Computed values

OH-terminated α-cristobalite SiO2(101) with 4.9 single Si-OH groups per nm², loss peak (mostly the O-H stretch of weakly hydrogen-bonded OH bonded to Si) in the infrared difference spectrum (after less before, reacting groups only, field normal to the surface, 20 cm-1 line width) of the step O-SiMe3* + SiCl4 → O-SiCl3* + SiMe3Cl (earlier: SiMe3(NMe2) binds at O-H and loses NMe2 as HNMe2), cell area 1.6 nm² | r²SCAN+rVV10 (remark: such values missed their lab check in r2SCAN+rVV10; the product may have lower forms) | harm. freq.: 3696 cm⁻¹